HISS run on monoclinic ZrTi5C6 (zirconium titanium carbide) (No. 12), (010) surface plane, 4.6 Å thin film finished: near-Fermi-level density of states (DOS, window half-width ≈ 0.2 eV) = 0.368 states/eV per atom
r²SCAN run on SrAl intermetallic, thin (10-10)-oriented layer, around 12 Å in thickness finished: near-Fermi-level density of states (DOS, window half-width ≈ 0.2 eV) = 0.793 states/eV per atom
LDA run on HfZrMoIr (F-43m), (110) surface, 4.6 Å film finished: near-Fermi-level density of states (DOS, window half-width ≈ 0.2 eV) = 1.008 states/eV per atom
r²SCAN run on (11-20)-oriented rhombohedral Sc2SiS surface (No. 166), 7.4 Å thin film finished: near-Fermi-level density of states (DOS, window half-width ≈ 0.2 eV) = 0.368 states/eV per atom
HSE run on orthorhombic MgPdAu6 intermetallic (No. 69), (110) surface plane, 9.3 Å thin film finished: near-Fermi-level density of states (DOS, window half-width ≈ 0.2 eV) = 0.291 states/eV per atom
r2SCAN+SOC run on monoclinic PtSn2 intermetallic (No. 14), (010) surface plane, 9.9 Å thin film (remark: doubtful) finished: near-Fermi-level density of states (DOS, window half-width ≈ 0.2 eV) = 0.453 states/eV per atom
LDA run on Au2Cu2Sn3Bi (P3m1), (11-20) surface, 10.7 Å film finished: near-Fermi-level density of states (DOS, window half-width ≈ 0.2 eV) = 0.466 states/eV per atom
r2SCAN+rVV10 run on tetragonal Rh8Co intermetallic (No. 139) (remark: not the ground state) finished: near-Fermi-level density of states (DOS, window half-width ≈ 0.2 eV) = 1.426 states/eV per atom, spin polarization near EF = 18.35 %, largest atomic spin magnetic moment = 2.097 μ_B
GGA-PBEsol run on tetragonal LaTiIr2Ga intermetallic (No. 119), (100) surface plane, 6.1 Å thin film finished: near-Fermi-level density of states (DOS, window half-width ≈ 0.2 eV) = 0.690 states/eV per atom
GGA-PBEsol run on cubic WMn2Al intermetallic (No. 225), (110) surface plane, 4.1 Å thin film finished: near-Fermi-level density of states (DOS, window half-width ≈ 0.2 eV) = 0.962 states/eV per atom, spin polarization near EF = -9.25 %, largest atomic spin magnetic moment = 1.725 μ_B
HSE run on Zr2ZnAl (Amm2), (010) surface, 5.0 Å film finished: near-Fermi-level density of states (DOS, window half-width ≈ 0.2 eV) = 0.796 states/eV per atom
HISS run on orthorhombic Pt3Sn2 intermetallic (No. 62), (001) surface plane, 8.8 Å thin film (remark: doubtful) finished: near-Fermi-level density of states (DOS, window half-width ≈ 0.2 eV) = 0.407 states/eV per atom
HSE run on orthorhombic TiCo intermetallic (No. 62), (010) surface plane, 12.2 Å thin film finished: near-Fermi-level density of states (DOS, window half-width ≈ 0.2 eV) = 0.473 states/eV per atom
GGA-PBEsol run on monoclinic Ba3LaO4 (barium lanthanum oxide) (No. 12) finished: near-Fermi-level density of states (DOS, window half-width ≈ 0.2 eV) = 0.223 states/eV per atom, VRH shear modulus G = 43.59 GPa, isotropic Young's modulus in the Voigt–Reuss–Hill (VRH) scheme = 111.9 GPa, νH = 0.283, longitudinal wave velocity of the polycrystalline aggregate = 4.671 km s⁻¹, shear sound speed (polycrystalline) = 2.569 km s⁻¹
HSE run on CaAuGa intermetallic, thin (100)-oriented layer, roughly 8 angstroms thick, using the ordered phase's crystallographic axes, outermost calcium atoms replaced by barium finished: near-Fermi-level density of states (DOS, window half-width ≈ 0.2 eV) = 0.417 states/eV per atom
r2SCAN+SOC run on monoclinic HfZr2TiTe8 (hafnium zirconium titanium telluride) (No. 10), two-dimensional crystal, 1L nanosheet (remark: doubtful) finished: near-Fermi-level density of states (DOS, window half-width ≈ 0.2 eV) = 0.223 states/eV per atom